CuAl2-type NiTa$_2$ (space group No. 140)
functional: DFT-PBEsol
remark: doubtful: two programs disagree under PBEsol
optical constant k at λ = 589 nm: 3.928
optical constant k at λ = 193 nm: 2.470

Cr4Ga (space group I4/m)
functional: DFT-r2SCAN
remark: doubtful: two programs disagree under PBEsol
optical constant k at λ = 589 nm: 4.084